## α-cristobalite SiO2(101) slab bearing 4.9 single silanols (≡Si-OH) per square nanometer of surface, band of the O-H stretch of hydrogen-bonded OH bonded to Si (the lower in wavenumber of 2 such; 2 modes per cell) at the reacting site after the step Ge-O-H* + HfCl4 → Ge-O-HfCl3* + HCl (earlier: GeCl4 binds at O-H and loses Cl as HCl, then H2O replaces the grafted group's Cl with OH, releasing HCl (three times)), 1.6 nm² cell
r2SCAN+rVV10 results
remark: such values missed their lab check in r2SCAN+rVV10; the product may have lower forms
harmonic freq. (intensity-weighted avg.): 3498 cm^-1
harmonic frequency of the deuterated isotopologue (D replacing H): 2548 cm^-1